Simulation summary

* CaGa2Ge2As2 (space group R-3m): hybrid DFT (HSE06) theoretical band gap 0.56 eV